DFT results

At the HSE12s level, trigonal Si3C [P-3m1] shows a V/N of 14.6 Å^3/atom.